According to r²SCAN, Li23CuHf12O36 (C2) has a modulus of rigidity (G) of 64 GPa and a Young's modulus E of 163 GPa. According to r²SCAN, niobia (No. 84) has an E_f of -2.82 eV/atom. Experimentally, Nb2O5 (phase not stated) has a formation enthalpy of -1939 kJ/mol (298 K). At the HSEsol level, TiInTl3GeO10 (No. 11) shows an E_f of -1.53 eV/atom. At the r2SCAN+rVV10 level, strontium nitride fluoride (No. 166) shows a calculated bandgap of 1.93 eV. According to r²SCAN, scandium carbodiimide (No. 193) has a weighted surface energy of the Wulff shape of 0.64 J/m², a dominant facet family's share of the equilibrium crystal shape (ECS) area of 70 %, a Wulff shape flatness of 1, an elongation of the equilibrium morphology of 1.72, a particle sphericity from the Wulff construction of 0.88 and an energy of formation of a 5 nm nanocrystal of -0.759 eV/atom. At the r2SCAN+rVV10 level, CuScTe (P4/nmm) shows a density ρ of 6.27 g cm⁻³, a signed distance to the hull of all other phases (positive above) of 357 meV atom⁻¹, a cohesive energy per atom of 4.20 eV/atom and a N(EF) of 0.21 per eV per atom. According to r2SCAN+U, CoMn2Ti3(PO4)6 (R3) has a density ρ of 3.29 g cm⁻³ and a signed distance to the hull of all other phases (positive above) of 15 meV atom⁻¹. According to r²SCAN, VSc2C2 (No. 164) has a density ρ of 4.09 g cm⁻³, a signed distance to the hull of all other phases (positive above) of 86 meV atom⁻¹, a cohesive energy per atom of 6.15 eV/atom and a N(EF) of 0.51 per eV per atom.